Calculated properties

* hydrogen interstitial defect in a-In-Zn-O, In/Zn = 5/1, site mean: HSE06 (relaxed in HSE06) + transition-state theory with r2SCAN prefactors (remark: a learned potential made the glass; not checked against measurements; in r2SCAN it would probably ionise first at most sites; a larger cell would probably lower r2SCAN's barrier at some sites) log10 of the hop rate (s⁻¹) for the lowest-barrier H jump between metal atoms, charge state -1, 100 °C 1.5
* O vacancy filled by one H in amorphous SnO2, site mean: r2SCAN + transition-state theory (remark: a learned potential made the glass; not checked against measurements; in r2SCAN it would probably ionise first at some sites) log10 of the hop rate (s⁻¹) for the lowest-barrier H jump between metal atoms, charge state +1, 100 °C -7.2, log10 of the hop rate (s⁻¹) for the lowest-barrier H jump between metal atoms, charge state +1, 250 °C -1.3, log10 of the hop rate (s⁻¹) for the lowest-barrier H jump between metal atoms, charge state +1, 400 °C 1.9
* interstitial N2 molecule in a-GaZnO with Ga:Zn = 5:1, mean over sites beside voids: HISS + transition-state theory with r2SCAN prefactors (remark: a learned potential made the glass; not checked against measurements; a lower hop is often missed; one hop doesn't show how mobile it is) common logarithm of the N2 jump rate over the lowest barrier, per second, 100 °C, charge state 0 -12.9, common logarithm of the N2 jump rate over the lowest barrier, per second, 250 °C, charge state 0 -5.7, common logarithm of the N2 jump rate over the lowest barrier, per second, 400 °C, charge state 0 -1.7
* amorphous aluminum tin zinc oxide (Al:Sn:Zn = 1:2:4 in atomic ratio) with interstitial hydrogen, site mean: HISS + transition-state theory with r2SCAN prefactors (remark: a learned potential made the glass; not checked against measurements) base-10 logarithm of the transition-state-theory rate (per second) of the lowest-barrier proton migration step to another O, q = +1, 100 °C 4.9, base-10 logarithm of the transition-state-theory rate (per second) of the lowest-barrier proton migration step to another O, q = +1, 250 °C 7.2, base-10 logarithm of the transition-state-theory rate (per second) of the lowest-barrier proton migration step to another O, q = +1, 400 °C 8.4